First-principles data

When Si: silicon with 1 B, 1 N and 2 H added, and 1 Si removed, structure 90db29 is calculated with PBEsol, the energy from the start is -3.09 eV.